Within r2SCAN, the (001) surface of CaAl2Se4 (Fddd) is found to have a specific surface energy of 0.38 J m⁻².

Cu2NiSnO4 (P2/m) was studied in r2SCAN, where its average volume per atom equals 12.1 Å3/atom.

Within r²SCAN+rVV10, B$_8$Ru$_6$Ta$_7$ (P6/m, no. 175) is found to have a formation energy from the elements of -0.72 eV/atom.

Ag$_2$CdSe$_2$SiTe$_2$ (C2, no. 5) was studied in r²SCAN+rVV10, where its ionisation energy of a hydrogen-like donor equals 13.3 meV, its hydrogenic donor radius equals 49.3 Å and its effective static dielectric constant seen by a point charge equals 11.0.

Within r2SCAN, a neutral cobalt vacancy in Co$_3$Fe$_{13}$ (P4/mmm, no. 123) is found to have a vacancy-induced Δμ$_{tot}$ of -0.85 Bohr magnetons.

Mo3Ge (P42/nbc) was studied in r2SCAN, where its bulk modulus B equals 242 GPa.

The (11-1) surface of Pt5B2 (C2/c) was studied in r²SCAN+rVV10, where its WF equals 5.23 eV.

Within r²SCAN+rVV10, a neutral tellurium vacancy in Ag$_2$Ga$_2$STe$_3$ (C2, no. 5) is found to have a vacancy-induced Δμ$_{tot}$ of 0.00 Bohr magnetons.

Within r2SCAN, BaLi$_8$Pd$_4$ (I4/mmm, no. 139) is found to have an average volume per atom of 17.4 Å3/atom.

Within r2SCAN, the (13-41) surface of MgAg6Zn6 (R-3) is found to have a WF of 4.41 eV.

Within r2SCAN, the (01-12) surface of TiVO3 (R-3) is found to have an IP of 3.59 eV.

Within r²SCAN0, Ba$_{15}$Hf$_{16}$O$_{48}$Tm (Cm, no. 8) is found to have a formation energy from the elements of -3.67 eV/atom.

The zinc interstitial in beta-strontium aluminate (P6$_3$, no. 173) was studied in the study of a defect (r²SCAN, against HSE06's band edges), where its defect formation enthalpy at mid-gap E$_F$ under the growth conditions most favourable to the defect equals 0.03 eV and its interstitial formation energy at mid-gap (elemental reference) equals 0.03 eV.

cobalt (P4$_1$32, no. 213) was studied in r2SCAN, where its calculated E$_g$ equals 0.00 eV. Experiment gives Co (phase not stated) a band gap of 0 eV (a metal, no gap).

Mo$_2$SeTe$_3$ (P3m1, no. 156) was studied in a fit to the RPA's screening (on r²SCAN's bands), where its inverse screening length μ equals 1.31 Å⁻¹.

A neutral oxygen vacancy in Ge$_2$O$_6$Zr (Pbcn, no. 60) (O-rich) was studied in r2SCAN, where its defect formation energy equals 4.63 eV.